Simulation summary

CsSc(SeO3)2 (space group P63mc); PBE; calculated density: 3.53 g/cm³; E_compound − E_competing phases: 13 meV/atom; E_coh: 4.62 eV/atom
Rb₂LiTlF₆ (rubidium lithium thallium fluoride) (space group #225); HSE06; computed minimum vertical gap between the valence and conduction bands: 5.50 eV
PaPtZn (space group P63/mmc); r2SCAN; calculated density: 14.34 g/cm³; E_compound − E_competing phases: 14 meV/atom; E_coh: 5.25 eV/atom; N(EF): 0.53 per eV per atom
Ni₂Mn₂SiSb (space group #122); r2SCAN; formation energy: -0.3 eV/atom
Gd-Bi compound GdBi (space group #225); r2SCAN+rVV10; largest site-resolved magnetic moment: 7.10 Bohr magnetons; magnetization: 0.00 T; absolute spin polarisation at the Fermi level: 0.0 %; energy of the lowest non-ferromagnetic order relative to the ferromagnetic state: -12 meV per magnetic atom
Ca3Cu2O4Cl2 (space group I4/mmm); r2SCAN; formation energy: -2.2 eV/atom
Rb₂MgSnS₄ (rubidium magnesium tin sulfide) (space group #5); r2SCAN+rVV10; net magnetization: 0.0 μ_B/atom
MgMnSe2 (space group P-4m2); r2SCAN; net magnetization: 0.0 μ_B/atom